Computed values

| Crystal | Symmetry | Method | Formation energy from the elements [eV atom⁻¹] |
|---|---|---|---|
| K$_3$V$_2$Br$_2$F$_5$ | I4/mmm | r2SCAN+U | -2.7 |
| RbNp$_2$F$_8$ | C2/m | r²SCAN | -3.9 |